| Crystal | Symmetry | Method | Result |
|---|---|---|---|
| Pd9Ga2Te | P4/mmm | r²SCAN | volume per atom 15.3 A^3/atom |
| NiCu4Ga | C2/m | r²SCAN | Ni 3d orbital occupancy per atom 9.0; EF-referenced center of mass of the occupied Ni 3d partial DOS -1.62 eV; Cu 3d orbital occupancy per atom 9.7; EF-referenced center of mass of the occupied Cu 3d partial DOS -3.31 eV; Ga 4s orbital occupancy per atom 1.3; EF-referenced center of mass of the occupied Ga 4s partial DOS -7.40 eV |
| Sc3Fe7B2 | R-3m | r²SCAN | ε2 at 0.5 eV excluding the intraband (Drude) term 53; ε2 at 0.75 eV excluding the intraband (Drude) term 47; ε2 at 1 eV excluding the intraband (Drude) term 48; ε2 at 1.25 eV excluding the intraband (Drude) term 40; ε2 at 1.5 eV excluding the intraband (Drude) term 30; ε2 at 2 eV excluding the intraband (Drude) term 20 |
| Zr2ZnSi | P2_1/m | r²SCAN | ε1 at 633 nm 3.8; imaginary part of the dielectric function at 633 nm 15 |
| C12H10Cl2HgN4 | P-1 | r2SCAN+rVV10 | elastic stiffness constant C24 -0.7 GPa; elastic stiffness constant C25 3.4 GPa; elastic stiffness constant C26 -4.3 GPa; elastic stiffness constant C34 -0.3 GPa; elastic stiffness constant C35 -4.5 GPa; elastic stiffness constant C36 -1.7 GPa |
| WRuPd | Cmcm | r²SCAN | elastic stiffness constant C44 63.2 GPa; elastic stiffness constant C55 114 GPa; elastic stiffness constant C66 115 GPa |
| YScO2S | P2_1/m | r2SCAN + spin-orbit coupling | magnitude of the valence-band spin splitting 0.00 meV; coefficient α of the SOC-induced valence-band spin splitting 0.00 eV Å; spin splitting ΔCB 0.00 meV; conduction-band spin-splitting constant α 0.00 eV Å |
| ZnMn3Nb2O9 | P3c1 | r2SCAN+U | Nb–O nearest-neighbor distance 1.89 angstrom; Zn–O nearest-neighbor distance 1.98 angstrom; Mn–O nearest-neighbor distance 2.09 angstrom |
| CaY2Ge4O12 | Cmme | r²SCAN | valence-band separation Ev1 − Ev2 0.00 eV |
| Au8Zn2Ga | C2/m | r²SCAN | Au 5d partial density of states at the Fermi level per eV per Au atom 0.072; Zn 3d partial density of states at the Fermi level per eV per Zn atom 0.005; Ga 4s partial density of states at the Fermi level per eV per Ga atom 0.14; Ga 4p partial density of states at the Fermi level per eV per Ga atom 0.35 |
| RaNp(PO4)2 | C2/c | r2SCAN+U | distance to the convex hull 0.0 meV/atom; crystal density 6.66 g/cc |
| La2Ir4ZnGa3 | P-4m2 | r²SCAN | D(EF) 0.39 per eV per atom |
| YbCu4Al8 | I4/mmm | r²SCAN | wavelength of the reflectance dip 620 nm; minimum reflectance of the dip 64 % |
| Rb2Sn(IO3)6 | R-3 | r²SCAN | bulk modulus K 27 GPa |
| BaCa2Zn2Ge2 | R-3m | r²SCAN | average QTAIM atomic volume of Ba 30.2 Å^3; average QTAIM atomic volume of Ca 15.2 Å^3; average QTAIM atomic volume of Zn 24.2 Å^3; average QTAIM atomic volume of Ge 33.0 Å^3 |
| YAl3Cl12 | P3_112 | r2SCAN+rVV10 shifted to the HSE06 gap | n∞ 1.63; ε_inf 2.65; n(589 nm) 1.65; optical anisotropy Δn in the long-wavelength limit 0.009; birefringence at a wavelength of 589 nm 0.010; νd 47 |